Calculated properties

| crystal | symmetry | method | result |
|---|---|---|---|
| AgMg3La | Pnma | r2SCAN meta-GGA | plasma frequency ω_p 3.16 eV; RMS Fermi velocity 3.73 ×10⁵ m/s; ρ_0 × λ 20.8 ×10⁻¹⁶ Ω m²; smallest intraband plasma frequency 2.11 eV; largest intraband plasma frequency 4.55 eV; resistivity × MFP along the best axis 11.0 ×10⁻¹⁶ Ω m² |
| SnPd6La | P4/mmm | r2SCAN meta-GGA | plasma frequency ω_p 3.60 eV; RMS Fermi velocity 5.98 ×10⁵ m/s; ρ_0 × λ 24.0 ×10⁻¹⁶ Ω m²; smallest intraband plasma frequency 3.54 eV; largest intraband plasma frequency 3.63 eV; resistivity × MFP along the best axis 23.2 ×10⁻¹⁶ Ω m² |
| InZrCu2 | P63/mmc | r2SCAN meta-GGA | plasma frequency ω_p 3.52 eV; RMS Fermi velocity 4.72 ×10⁵ m/s; ρ_0 × λ 19.8 ×10⁻¹⁶ Ω m²; smallest intraband plasma frequency 3.30 eV; largest intraband plasma frequency 3.93 eV; resistivity × MFP along the best axis 15.1 ×10⁻¹⁶ Ω m² |
| Pt7Sb | Fm-3m | r2SCAN meta-GGA | plasma frequency ω_p 3.71 eV; RMS Fermi velocity 2.60 ×10⁵ m/s; ρ_0 × λ 10.4 ×10⁻¹⁶ Ω m² |
| Ga2MnZr8 | Immm | r2SCAN meta-GGA | plasma frequency ω_p 1.96 eV; RMS Fermi velocity 2.13 ×10⁵ m/s; ρ_0 × λ 29.9 ×10⁻¹⁶ Ω m²; smallest intraband plasma frequency 1.67 eV; largest intraband plasma frequency 2.19 eV; resistivity × MFP along the best axis 27.0 ×10⁻¹⁶ Ω m² |
| Zn2CuSc | Cmcm | r2SCAN meta-GGA | plasma frequency ω_p 4.62 eV; RMS Fermi velocity 5.08 ×10⁵ m/s; ρ_0 × λ 12.5 ×10⁻¹⁶ Ω m²; smallest intraband plasma frequency 3.95 eV; largest intraband plasma frequency 5.33 eV; resistivity × MFP along the best axis 9.89 ×10⁻¹⁶ Ω m² |
| ThGaAl | P-6m2 | r2SCAN meta-GGA | plasma frequency ω_p 2.05 eV; RMS Fermi velocity 4.37 ×10⁵ m/s; ρ_0 × λ 54.8 ×10⁻¹⁶ Ω m²; smallest intraband plasma frequency 1.95 eV; largest intraband plasma frequency 2.10 eV; resistivity × MFP along the best axis 51.6 ×10⁻¹⁶ Ω m² |
| La4Pd12Sn | Im-3m | r2SCAN meta-GGA | plasma frequency ω_p 3.15 eV; RMS Fermi velocity 4.93 ×10⁵ m/s; ρ_0 × λ 26.9 ×10⁻¹⁶ Ω m² |